DFT results

At the r2SCAN meta-GGA level, tetragonal Ba₂CaO₂Br₂ [No. 139] shows a B0 of 47 GPa.

At the r2SCAN meta-GGA level, tetragonal Ta₂As [No. 129] shows a B0 of 118 GPa.